{"compound": "CaGeN2", "space_group": "R-3m, no. 166", "method": "HSE", "calculated bandgap [eV]": 3.1}
{"compound": "BaSrMn2As4", "space_group": "Amm2", "method": "r²SCAN", "E_f [eV/atom]": -1.0}
{"compound": "CoKO2", "space_group": "I-42d, no. 122", "method": "r²SCAN linear response, Monte Carlo", "Néel temperature from linear-response theory [K]": 535}
{"compound": "antifluorite potassium sulfide", "method": "HSEsol", "E_f [eV/atom]": -1.2, "experiment": "formation enthalpy = -376 kJ/mol (298 K)"}
{"compound": "W2Na9N7", "space_group": "R3, no. 146", "method": "HSE", "calculated bandgap [eV]": 1.9}
{"compound": "NiK2Cl6", "space_group": "Fm-3m, no. 225", "method": "r²SCAN", "ε_elec from r2SCAN": 4.54}
{"compound": "sodium orthovanadate (Na3VO4)", "space_group": "R3m, no. 160", "method": "r²SCAN+rVV10", "net magnetic moment μ [Bohr magnetons per atom]": 0.0}
{"compound": "BiF3", "space_group": "Cmcm", "method": "HSE", "calculated lowest direct bandgap [eV]": 6.88}